Calculated properties

r2SCAN meta-GGA predicts that nitrogen substituting for oxygen in amorphous InGaZnO<sub>4</sub> generated with a cooling rate of 270 K/ps (at an O site originally bonded to Ga at 1.82 Å, In at 2.13 Å, In at 2.18 Å) (remark: a learned potential made the glass; not checked against measurements, and a related check on crystals missed; one site in one model) has a (+/-) CTL above the VBM of 0.71 eV.

rev-vdW-DF2 on r2SCAN+rVV10 geometries gives isolated rhenium atom on a free-standing hexagonal BN monolayer with a divacancy (remark: not checked against measurements; assumes that the spin changes freely; leaving the opening costs more) a through-plane migration barrier across the sheet from the landing site of 1.14 eV.

HSE06 + transition-state theory with r2SCAN prefactors predicts that two H sitting in one O vacancy of amorphous Ga-Zn oxide having Ga:Zn = 1:5 (mean over sites) (remark: a learned potential made the glass; not checked against measurements) has a log10 of the lowest-barrier reaction rate (per second) from two H on metals to one H on metal and a hydroxyl at 100 °C in charge state 0 of -11.5, a log10 of the lowest-barrier reaction rate (per second) from two H on metals to one H on metal and a hydroxyl at 250 °C in charge state 0 of -4.6 and a log10 of the lowest-barrier reaction rate (per second) from two H on metals to one H on metal and a hydroxyl at 400 °C in charge state 0 of -0.6.

transition-state theory on optB88-vdW//r2SCAN+rVV10 gives the reaction SiHCl3 → SiHCl2* + Cl* (opening one of the surface's Si-Si bonds) on Cl-passivated Si(100)-2×1 with each dimer atom bonded to one Cl (1.18 nm² cell, gas at 10 Pa) (remark: r2SCAN+rVV10 missed its lab check on sticking probabilities; a higher saddle may lie on the way; an unconfirmed saddle; the product can fall back, so it assumes a further step that takes 1 s; with estimated vibrations) a log10 of the net rate per site in s⁻¹ at 150 °C, for this reaction in the absence of competing ones of -34.2, a log10 of the net rate per site in s⁻¹ at 250 °C, for this reaction in the absence of competing ones of -29.1, a log10 of the net rate per site in s⁻¹ at 350 °C, for this reaction in the absence of competing ones of -26.5 and a log10 of the net rate per site in s⁻¹ at 450 °C, for this reaction in the absence of competing ones of -24.7.

r2SCAN meta-GGA predicts that the bcc Mo(110)/Mo(110) interface with 3.6 × 10¹⁴ H atoms/cm² between the two sides (listed from the bottom up, close-packed rows parallel) (remark: an idealized interface) has a mean net Bader charge on interlayer H of -0.56 e and a shortest H–Mo interatomic distance of 1.84 Å.

DFT-LDA predicts that wurtzite-type AlN with scandium substituted on 27.1% of the cation sites ((0001) film at +1% biaxial strain, one quasi-random Al35Sc13N48 cell, uniform polarization reversal through the layered hexagonal structure) (remark: the same calculation in r2SCAN+rVV10 missed its lab check; real films switch at far lower fields) has an intrinsic coercive field from the maximum slope of the switching path, forward of 18.0 MV/cm and an intrinsic switching field from the maximum slope of the energy path, backward of 17.6 MV/cm.

r2SCAN-D4//PBE0-D3(BJ) predicts that the gas-phase reaction HfCp(OiPr)3 → HfCp(OiPr)2 + OiPr (remark: not checked against measurements) has a ΔH<sub>diss</sub>(298 K) of the bond of 453.1 kJ/mol.

transition-state theory on r2SCAN+rVV10 predicts that the reaction [I]* + HfCp(NMe2)3 → NMe2* + [I]Hf(C5H5)(NMe2)2 (HfCp(NMe2)3 = (cyclopentadienyl)tris(dimethylamido)hafnium) at a full inhibitor layer of iodoethane (bound by EtI → C2H4* + I* + ½ H2; 2.5 per nm²) on clean Ru(0001) (1.57 nm² cell, gas at 10 Pa) (remark: not checked against measurements; from a constrained structure, not a true saddle; the final products' energy is unknown; with estimated vibrations) has a log10 of the net rate per site in s⁻¹ at 150 °C, for this reaction in the absence of competing ones of -23.6, a log10 of the net rate per site in s⁻¹ at 250 °C, for this reaction in the absence of competing ones of -20.4 and a log10 of the net rate per site in s⁻¹ at 350 °C, for this reaction in the absence of competing ones of -18.2.

transition-state theory on rev-vdW-DF2//r2SCAN+rVV10 predicts that bis(cyclopentadienyl)dimethylhafnium adsorbed on a full inhibitor layer of (dimethylamino)trimethylsilane (bound by SiMe3(NMe2) + H* → SiC3H9* + C2H7N; 2.8 per nm²), less one molecule per cell, on amorphous SiO<sub>2</sub> with 4.1×10¹⁴ OH/cm² (1.45 nm² cell) (remark: not checked against measurements; one patch of a glass that a learned potential made; the slab has a lower form; with estimated vibrations) has a molecular desorption activation energy from the local Arrhenius slope at 250 °C of 0.59 eV, a log10 of the molecular desorption rate constant in s⁻¹ at 150 °C of 10.7, a log10 of the molecular desorption rate constant in s⁻¹ at 250 °C of 12.1 and a log10 of the molecular desorption rate constant in s⁻¹ at 350 °C of 13.0.

PBE0-D3(BJ)/SMD//B3LYP-D4 predicts that In–Sb bond cleavage in In(OH)<sub>2</sub>(H<sub>2</sub>O)-SbH<sub>2</sub> (a cluster model of InSb) by H<sub>3</sub>PO<sub>4</sub> in aqueous solution (3 further explicit waters, etchant at 1 mol/L, a path on which the metal first binds the new group) (remark: this method missed its lab check; the metal has fewer neighbors than in many solids, so may react far more easily than its film; the metal may hold too few waters; ωB97M-V's barriers on metals are below measured ones) has a maximum Gibbs energy rise from the reactants or any minimum to a later transition state at 25 °C of 114.4 kJ/mol and a log₁₀(k<sub>TST</sub>/s⁻¹) per bond (25 °C, [etchant] = 1 M) of -7.2.

r2SCAN-D4//ωB97X-D3(BJ) predicts that the gas-phase dissociative ionization e⁻ + CuCp2 → CuCp + Cp⁺ + 2 e⁻ (remark: not checked against measurements) has a thermochemical threshold at 0 K of 10.65 eV.

ωB97M-V//ωB97X-D3(BJ) gives the gas-phase dissociative ionization e⁻ + AlMe2F → AlMeF + CH3⁺ + 2 e⁻ (remark: not checked against measurements) a thermochemical threshold at 0 K of 13.38 eV.

PBEsol on r2SCAN+rVV10 geometries predicts that an MFM capacitor at 0 V (ferroelectric: tetragonal P4mm KNbO<sub>3</sub> (001), both electrodes: Al (001)) (16 cation planes thick, ending in NbO2 below and KO above, fcc Al strained to fit the film, abrupt single-domain model, polarized away from the top interface) (remark: not checked against measurements; an electrode reconstructed; sensitive to the k-mesh; carriers spilled into the film in r2SCAN+rVV10, so barriers and fields reflect a pinned band edge, not the interface) has an out-of-plane electric field in the film (negative when opposite to the polarization) of -1.1 MV/cm.

transition-state theory on RPBE//r2SCAN+rVV10 predicts that the reaction H* + H* → H2(g) (recombinative desorption) at the two atoms of one dimer (Ge-H and Ge-H) on H-terminated Ge(001)-(2×1) under −3.0% in-plane strain (2.41 nm² cell) (remark: r2SCAN+rVV10 missed its lab check on barriers) has a decadic logarithm of the kinetic constant for passing over the barrier, k in s⁻¹, at 300 °C of -3.0, a decadic logarithm of the kinetic constant for passing over the barrier, k in s⁻¹, at 400 °C of -0.5 and a decadic logarithm of the kinetic constant for passing over the barrier, k in s⁻¹, at 500 °C of 1.3.

r2SCAN meta-GGA gives the three-layer (111) twin lamella in Cu (space group Fm-3m, #225) (both faces together) (remark: not checked against measurements) a fault energy per unit area of 48.5 mJ/m² and an unrelaxed fault energy of 48.9 mJ/m².

HSE06 ΔSCF gives an O atom (bonded to 2 Al at 1.75 to 1.81 Å and 1 Zr at 2.11 Å; 2.2 Å from the defect's centre; 1.2 Å into the amorphous Al2O3 from the interface) at interstitial H (charge -1; 0.1 Å into the amorphous Al2O3 from the interface) in a stack of a-ZrO<sub>2</sub>-coated a-Al<sub>2</sub>O<sub>3</sub> (remark: atoms' shifts narrowly missed their lab check; one small model of the interface) an O 1s CLS vs. the same atom with the defect absent of -0.72 eV.

DFT (PBEsol) predicts that anatase TiO2 with 1 Sc for Ti and 1 F for O in 8 formula units (lowest arrangement found, stress-free, space group Cmm2, the ideal anatase cell's axes a ≤ b, single domain at 0 K and fixed strain) (remark: the same calculation in r2SCAN+rVV10 missed its lab check) has an ε<sub>r</sub> along b between E = −1 and +1 MV/cm of 72.9, an induced polarization ΔP along b at E = 1 MV/cm of 6.37 μC/cm2 and a volumetric capacitive energy density at 1 MV cm⁻¹ along b of 3.11 J/cm³.

PBEsol + Boltzmann transport with a constant relaxation time gives ZrNiSi (space group Pnma, #62) (r2SCAN structure, axes b < a < c) (remark: the same calculation in r2SCAN missed its lab check on Hall coefficients for a constant mean free path) an ordinary low-field Hall coefficient R<sub>H</sub> for B ∥ a at 295 K (negative for electrons) of -79.3 ×10⁻¹⁰ m³/C, an ordinary Hall coefficient R<sub>0</sub> at 295 K in a weak field parallel to b (negative for electron-like carriers) of 11.5 ×10⁻¹⁰ m³/C, an initial slope dρ_H/dB of the ordinary Hall resistivity at 295 K for B ∥ c (negative if electron-like) of 58.0 ×10⁻¹⁰ m³/C and an ordinary R<sub>H</sub> at 295 K (low-field limit, directional average, negative if electron-like) of -3.28 ×10⁻¹⁰ m³/C.

transition-state theory with Eckart tunneling on ωB97M-V//ωB97X-D3(BJ) gives the gas-phase protolysis Al(C2H5)3 + CH3OH → Al(C2H5)2(CH3O) + C2H6 (remark: this method missed its lab check on rates; overstated, as the saddle lies below the reactants) a common logarithm of the high-pressure limiting rate coefficient in cm³ molecule⁻¹ s⁻¹ at 100 °C of -11.9, a common logarithm of the high-pressure limiting rate coefficient in cm³ molecule⁻¹ s⁻¹ at 200 °C of -12.5, a common logarithm of the high-pressure limiting rate coefficient in cm³ molecule⁻¹ s⁻¹ at 300 °C of -12.8 and a common logarithm of the high-pressure limiting rate coefficient in cm³ molecule⁻¹ s⁻¹ at 400 °C of -12.9.

r2SCAN-D4/SMD//B3LYP-D4 predicts that NH<sub>3</sub>-promoted Si–N hydrolysis of the silicon nitride model cluster SiF<sub>3</sub>-NHSiH<sub>3</sub> in water (3 further explicit waters, etchant at 1 mol/L, an alternative to the lowest path found, associative path) (remark: this method missed its lab check; the vibrations don't confirm a saddle; ωB97M-V's Si-N barriers are far below those from measured etch rates) has a maximum Gibbs energy rise from the reactants or any minimum to a later transition state at 25 °C of 25.8 kJ/mol.

DFT-LDA predicts that a parallel bilayer of WSe2 in AbA BcB stacking (under a vertical pressure of 1 GPa, sites lettered from the bottom, anions in capitals) (remark: not checked against measurements) has an E<sub>VBM</sub> − E<sub>vac</sub> (top side) of -5.166 eV and an energy of the conduction band bottom with the top-side vacuum level set to zero of -3.965 eV.

scalar-relativistic r2SCAN predicts that a pair of neutral Co and Lu atoms in vacuum (lowest electronic state found, relative to the separate atoms) (remark: not checked against measurements; r2SCAN's free Co atom has a configuration that isn't the lowest in CCSD(T)) has an interatomic potential at 1 Å of 119.6 eV, an interatomic potential at 1.1 Å of 69.58 eV, an interatomic potential at 1.2 Å of 39.80 eV, an interatomic potential at 1.3 Å of 21.84 eV, an interatomic potential at 1.4 Å of 11.12 eV and an interatomic potential at 1.5 Å of 4.850 eV.

rev-vdW-DF2 gives CH2C(O)CHCCH adsorbed on Al/Ir-terminated IrAl(110) a smallest bond length between C of the adsorbate and Ir of the surface of 2.08 Å, a smallest bond length between C of the adsorbate and Al of the surface of 2.24 Å, a smallest bond length between O of the adsorbate and Al of the surface of 1.85 Å, a d<sub>max</sub>(C-C) within the adsorbate of 1.48 Å and a d(C–O) in the adsorbate of 1.32 Å.

transition-state theory with Eckart tunneling on r2SCAN-D4//ωB97X-D3(BJ) predicts that the oxidative addition reaction RhCl(CO) + CH<sub>4</sub> → RhH(CH<sub>3</sub>)Cl(CO) in the gas phase (remark: the same calculation in ωB97M-V missed its lab check on rates; needs a change of spin, so may be far slower; may be far slower at low pressure) has a log10 of the singlet-channel high-pressure limiting rate coefficient in cm³ molecule⁻¹ s⁻¹ at 100 °C of -9.6, a log10 of the singlet-channel high-pressure limiting rate coefficient in cm³ molecule⁻¹ s⁻¹ at 200 °C of -10.0, a log10 of the singlet-channel high-pressure limiting rate coefficient in cm³ molecule⁻¹ s⁻¹ at 300 °C of -10.3 and a log10 of the singlet-channel high-pressure limiting rate coefficient in cm³ molecule⁻¹ s⁻¹ at 400 °C of -10.5.

harmonic transition-state theory on r2SCAN+rVV10//rev-vdW-DF2 predicts that the elementary step Hf(NH)Cl<sub>4</sub>* → Hf(NH)Cl<sub>3</sub>* + Cl* at the Hf/N-terminated (100) surface of HfN (remark: the same calculation in rev-vdW-DF2 missed its lab check on barriers; the program warned about an electronic state; the barrier may be too low, as DFT didn't follow the whole path) has a log10(k<sub>f</sub>/s⁻¹) at 200 °C of 6.4, a log10(k<sub>f</sub>/s⁻¹) at 300 °C of 7.5, a log10(k<sub>f</sub>/s⁻¹) at 400 °C of 8.3 and a log10 of the backward rate constant in site⁻¹ s⁻¹ at 300 °C and unit coverages of 2.8.

DD-PBE0 on HSE06 geometries predicts that the vacancy-O pair (VC–OC) in 4H-SiC (4H polytype, charge +1, spin 1/2, on the hexagonal site of C and the quasi-cubic site of C, about Cs symmetry, nucleus: C with 4 Si at 1.87 to 1.90 Å, 1.87 Å from the atom with the most spin, mean of 2 alike) has an A<sub>iso</sub>(¹³C) of 24.2 MHz, a b(¹³C) (where A∥ = a + 2b) of 5.33 MHz and a Voronoi atomic spin population ρ of 0.054 electrons.

ωB97X-D3(BJ) gives gaseous Mo(CO)(N2) (name: carbonyl(dinitrogen)molybdenum) (remark: a ground state's spin is unsure) an E<sub>ZPE</sub> of 0.408 eV, a lowest harmonic frequency of 50 cm-1 and a highest normal-mode frequency (harmonic) of 2357 cm-1.

HSE06 hybrid DFT predicts that C incorporated on the N sublattice (CN) in sinoite (Si<sub>2</sub>ON<sub>2</sub>) (remark: not checked against measurements) has a lowest stable charge state of -1 e.

HSE06 on r2SCAN geometries predicts that a Zn atom (bonded to 5 O; 2.63 Å from the defect) at interstitial H (charge -1; as H on metal; nearest metals Zn at 1.6 Å, Zn at 1.8 Å, In at 2.2 Å, Zn at 2.6 Å and Zn at 3.4 Å) in a-InZnO (In:Zn = 1:3) (remark: such values missed their lab check; a learned potential made the glass; usually not the lowest form at this charge; includes a lasting rearrangement of the glass) has an electric quadrupole interaction constant C_Q(⁶⁷Zn) of 19.0 MHz.

transition-state theory on optB88-vdW//r2SCAN+rVV10 predicts that the reaction OH* + PhPO3H2 → C6H6O3P* + H2O (PhPO3H2 = phenylphosphonic acid) on amorphous HfO2 with 6.7 OH per nm² (1.19 nm² cell, gas at 10 Pa) (remark: r2SCAN+rVV10 missed its lab check on sticking probabilities; no saddle was found; one patch of a glass that a learned potential made; other bonds change too; with estimated vibrations) has a log10 of the net rate per site in s⁻¹ at 150 °C, for this reaction in the absence of competing ones of 4.3, a log10 of the net rate per site in s⁻¹ at 250 °C, for this reaction in the absence of competing ones of 3.4, a log10 of the net rate per site in s⁻¹ at 350 °C, for this reaction in the absence of competing ones of 2.3 and a log10 of the net rate per site in s⁻¹ at 450 °C, for this reaction in the absence of competing ones of 2.2.

optB88-vdW//rev-vdW-DF2 predicts that the Langmuir–Hinshelwood step acac(a) + CH<sub>3</sub>OH(a) → Hacac(a) + CH<sub>3</sub>O(a) over Ir(211) (Hacac: acetylacetone (enol), acac: acetylacetonate) (remark: not checked against measurements) has a ΔE<sub>rxn</sub> (species adsorbed separately) of -0.17 eV.

DFT (PBEsol) predicts that polar orthorhombic (Pca21) Hf<sub>0.5</sub>Zr<sub>0.5</sub>O<sub>2</sub> with Y on 12.5% of the cation sites and Ta on 12.5% of the cation sites (stress-free, one quasi-random Hf12Zr12Y4Ta4O64 cell, single domain, axis 1 the long one and 3 along the polarization as counted from fluorite) (remark: not checked against measurements) has a d33 piezoelectric coefficient of -2.6 pm/V, a d31 piezoelectric coefficient of -3.5 pm/V, a d32 piezoelectric coefficient of -2.1 pm/V, a d15 piezoelectric coefficient of -3.3 pm/V, a d24 piezoelectric coefficient of 9.2 pm/V and an effective piezoelectric coefficient d33,f of a clamped film along c of -4.37 pm/V.